{"formula": "NbPd₂Zn", "sg": "Fmmm, #69", "case": "cell parameters taken from VPd₂Zn", "xc": "r²SCAN", "density of states within about 0.4 eV of the Fermi energy [states/eV per atom]": 0.771, "ω_max(Γ) of the simulation cell [cm-1]": 257.3}